DFT results

crystal & space group & system & method & remark & result \\
\hline
Bi3 O7 Ta1 & C222$_{1}$ & Mo on the Ta site, 1 out of 4 & SOGGA & - & net spin moment of the cell 0.999 μB \\
α-LiNbWO$_{6}$ & - & (100) surface, 7.0 Å thick layer & sX-LDA & - & electron affinity 5.15 eV \\
Ag1 Co1 Ru6 & P4/mmm & neutral Co vacancy, 32-atom supercell, referenced to the pure elements & r²SCAN & - & formation energy 2.76 eV \\
F2 O1 Pb2 & P4$_{2}$/nmc & (100) surface, 8.2 Å thick layer & r²SCAN & - & surface energy 0.35 J/m² \\
half-Heusler TiNiSb & - & Bi on the Sb site, 1 out of 8 & DFT-LDA & - & density of states within about 0.4 eV of the Fermi level 1.328 states/eV per atom \\
B1 C2 V6 & R-3 & - & HSE12s & - & theoretical band gap 0.00 eV \\
Al2 Cu4 Ti1 Zn1 & P4/mmm & Li on the Zn site, 1 out of 4 & r2SCAN+SOC & - & substitution energy -0.27 eV \\
Ga1 In1 S1 Te1 & P-6m2 & P on the Te site, 1 out of 8 & vdW-DF2 & doubtful & net spin moment of the cell 0.101 μB; largest spin moment on one atom 0.007 μB \\
B1 S5 Y6 & C2/m & - & HSE & doubtful: it includes the strain energy of another functional's geometry & formation energy -2.01 eV per atom \\
Ag4PtCu3 & C2/m & - & GGA-PBEsol & - & formation energy 0.06 eV per atom \\
S3 Te1 W2 & P3m1 & neutral S on the Te site (site 2 of 2), 36-atom supercell, referenced to the pure elements & r2SCAN+D3(BJ) & - & formation energy -1.81 eV \\
C1 Mo3 N1 Ta1 & Imm2 & (100) surface, 4.3 Å thick layer & MACE-MPA-0 (machine-learned potential) & - & surface energy 2.15 J/m² \\